First-principles data

Mo (Im-3m), Cu-F pair (Cu on Mo's site and F off-centre on a vacant Mo site), 108-site supercell, 2.38 Å apart, on lattice sites 3.15 Å apart, sharing no host neighbours, F beside 4 Mo | r2SCAN | shortest fluorine-molybdenum distance 2.29 Å | F off-site displacement 1.07 Å